With r2SCAN+rVV10, we obtain for La4GeTe3 (space group I4/mmm) a L* (CIELAB colour) of 61, an a* value of 0.00, a b* of 5 and a chroma (C*_ab) of 5.